Simulation summary

| compound | case | functional | remark | result |
|---|---|---|---|---|
| bare diamond(100), with symmetric dimers (2×1) | surface C atom (bonded to 3 C, and to C of the adsorbate; 0.2 Å above the adsorbate-free surface's top heavy atom) beside reacted SiMe3(NMe2) (split into C4H12NSi (on C) and CH3 (on C)), coverage 0.99 per nm² | r2SCAN+rVV10 | other products may be lower | d_min(C–C) 1.54 Å; C-C bond length (max) 1.67 Å; bond distance r(C–C) to the adsorbate 1.52 Å |
| β-Si3N4(0001) with 6.0 NH2 and 6.0 NH per nm² | C atom (in a molecule with no bond to the surface; bonded to 3 C and Ru; one of 3 alike) of intact adsorbed (2,4-dimethylpentadienyl)(ethylcyclopentadienyl)ruthenium, coverage 0.67 per nm² | r2SCAN+rVV10 | - | d_min(C–C) 1.43 Å; C-C bond length (max) 1.50 Å; d_C-Ru 2.16 Å; vertical distance above the highest heavy atom of the adsorbate-free surface 4.5 Å |